Simulation summary

Q: What does HSE06 give for the Be–P complex (Be_Si–P_Si) in 4H-SiC [P63mc, hexagonal] (4H polytype, charge 0, spin 1/2, on the hexagonal site of Si and the quasi-cubic site of Si, about C1 symmetry, nucleus: C with 3 Si at 1.86 Å, with the most spin)?
A: The ¹³C hyperfine tensor eigenvalue with the smallest absolute value is 18.2 MHz, the principal ¹³C hyperfine coupling constant of intermediate magnitude is 18.3 MHz, the ¹³C hyperfine principal value Azz (largest in magnitude) is 174 MHz and the core polarisation term of the ¹³C isotropic HFCC is -59.5 MHz.

Task: estimate the HSE06 result for a C-vacancy complex (C_Ge–V_Ge) in diamond-cubic Ge [Fd-3m, cubic] (at the measured lattice, charge -2, spin 1, about Cs symmetry, nucleus: C with 3 Ge at 1.99 to 2.00 Å, part of the defect and with the most spin).
Answer: ¹³C hyperfine tensor eigenvalue with the smallest absolute value 22.6 MHz, principal ¹³C hyperfine coupling constant of intermediate magnitude 23.1 MHz, ¹³C hyperfine principal value Azz (largest in magnitude) 102 MHz and core polarisation term of the ¹³C isotropic HFCC -32.5 MHz

Q: What does HSE06 give for the Si–C complex (Si_C–C_i) in C [Fd-3m, cubic] (charge +1, spin 1/2, about Cs symmetry, nucleus: C with 4 C at 1.36 to 1.54 Å, 2.31 Å from the atom with the most spin)?
A: The ¹³C hyperfine tensor eigenvalue with the smallest absolute value is 31.2 MHz, the principal ¹³C hyperfine coupling constant of intermediate magnitude is 31.7 MHz, the ¹³C hyperfine principal value Azz (largest in magnitude) is 41.5 MHz and the core polarisation term of the ¹³C isotropic HFCC is -2.28 MHz.